At the mBEEF level, Pt3 S4 Te2 (110) (C2/m) (11.3 Å thick) shows a mean density of states in a window of roughly ±0.2 eV centred on E$_F$ of 0.344 states/eV per atom.
At the DFT-r2SCAN level, Fe3Ni4 (Immm) shows a mean density of states in a window of roughly ±0.2 eV centred on E$_F$ of 0.725 states/eV per atom, a spin polarization near E$_F$ of -61.28 % and a largest local magnetic moment (spin contribution) of 3.018 μ_B.
According to rVV10, a sheet of Hf4ZrSTe9 (Cm) (2 layers) has a mean density of states in a window of roughly ±0.2 eV centred on E$_F$ of 0.212 states/eV per atom.
According to DFT-HSE06, a thin (010)-oriented layer of Hf2 In3 Zr1 (~13 Å slab cut parallel to {110} of the tetragonal parent structure, with Ga occupying the outermost In sites) has a mean density of states in a window of roughly ±0.2 eV centred on E$_F$ of 0.533 states/eV per atom.
According to HISS, the (11-20) surface of Ca3La2 (R-3m) (3.7 Å film) has a mean density of states in a window of roughly ±0.2 eV centred on E$_F$ of 1.385 states/eV per atom.
According to DFT-HSE06, the (10-10) surface of ZrPd4Al3 (R-3m) (3.8 Å film) has a mean density of states in a window of roughly ±0.2 eV centred on E$_F$ of 0.496 states/eV per atom.
At the HSE12 level, the (100) surface of TbNi2B2C (I4/mmm) (5.2 Å film) shows a mean density of states in a window of roughly ±0.2 eV centred on E$_F$ of 0.289 states/eV per atom, a spin polarization near E$_F$ of 10.61 % and a largest local magnetic moment (spin contribution) of 6.057 μ_B.
According to DFT-PBEsol, the (100) surface of MgSc2Pt2 (P4/mbm) (7.5 Å film) (remark: doubtful) has a mean density of states in a window of roughly ±0.2 eV centred on E$_F$ of 0.808 states/eV per atom.
According to r²SCAN+SOC, the (100) surface of BaPd2SnSb (P4/nmm) (9.3 Å film) has a mean density of states in a window of roughly ±0.2 eV centred on E$_F$ of 0.637 states/eV per atom.
At the DFT-HSE06 level, Au1 Ga3 Ge2 La3 (10-10) (P-62m) (6.3 Å thick) shows a mean density of states in a window of roughly ±0.2 eV centred on E$_F$ of 0.275 states/eV per atom.
According to DFT-PBEsol, CmAs (001) (Fm-3m) (14.5 Å thick) has a mean density of states in a window of roughly ±0.2 eV centred on E$_F$ of 0.163 states/eV per atom, a spin polarization near E$_F$ of 21.41 % and a largest local magnetic moment (spin contribution) of 6.666 μ_B.
According to DFT (LDA), the (110) surface of TiNb2Mo (F-43m) (6.8 Å film) has a mean density of states in a window of roughly ±0.2 eV centred on E$_F$ of 1.429 states/eV per atom.
At the DFT-HSE06 level, a thin (10-10)-oriented layer of Cu2 La1 Mg1 (slab thickness of about 8 Å) shows a mean density of states in a window of roughly ±0.2 eV centred on E$_F$ of 0.585 states/eV per atom.
According to HSEsol+SOC, the (10-10) surface of Sr2Cu3Al6 (P-62m) (13.4 Å film) has a mean density of states in a window of roughly ±0.2 eV centred on E$_F$ of 0.269 states/eV per atom.
At the DFT-PBEsol level, Au2 Y3 Zn1 (110) (P4/mmm) (12.6 Å thick) shows a mean density of states in a window of roughly ±0.2 eV centred on E$_F$ of 0.794 states/eV per atom.
At the r²SCAN+rVV10 level, Al1 Mo1 Ni1 Ta1 (110) (F-43m) (4.3 Å thick) shows a mean density of states in a window of roughly ±0.2 eV centred on E$_F$ of 0.669 states/eV per atom.
At the DFT (LDA) level, ordered Sc$_2$Ga$_{0.5}$Al$_{0.5}$N (11-20) (P-6m2) (4.8 Å thick) shows a mean density of states in a window of roughly ±0.2 eV centred on E$_F$ of 0.876 states/eV per atom.
At the DFT-PBEsol level, Ag1 Ga2 Sc2 (P4/mbm) shows a mean density of states in a window of roughly ±0.2 eV centred on E$_F$ of 0.648 states/eV per atom, a Hill-averaged shear modulus G$_H$ of 56.03 GPa, an isotropic Young's modulus in the Voigt–Reuss–Hill (VRH) scheme of 139.8 GPa, an elastic stiffness constant C$_{11}$ of 163.3 GPa, an elastic stiffness constant C$_{12}$ of 53.02 GPa and an elastic stiffness constant C$_{13}$ of 70.54 GPa.
According to r²SCAN-L, Au1 Ga1 Zr1 (P-6m2) has a mean density of states in a window of roughly ±0.2 eV centred on E$_F$ of 0.318 states/eV per atom.
According to DFT-PBEsol, the (100) surface of Ti2In5 (P4/mbm) (5.0 Å film) has a mean density of states in a window of roughly ±0.2 eV centred on E$_F$ of 1.429 states/eV per atom.
At the r²SCAN+SOC level, Ge1 In2 Pd5 (100) (Pbam) (11.2 Å thick) shows a mean density of states in a window of roughly ±0.2 eV centred on E$_F$ of 0.354 states/eV per atom.
According to rVV10, Ti2ZnN (Cmcm) has a mean density of states in a window of roughly ±0.2 eV centred on E$_F$ of 0.592 states/eV per atom.
According to DFT-r2SCAN, the (101) surface of RhSn4 (P4/nbm) (8.5 Å film) has a mean density of states in a window of roughly ±0.2 eV centred on E$_F$ of 0.401 states/eV per atom.
According to MVS, the (110) surface of RuCuAl3 (I4mm) (6.6 Å film) has a mean density of states in a window of roughly ±0.2 eV centred on E$_F$ of 0.349 states/eV per atom.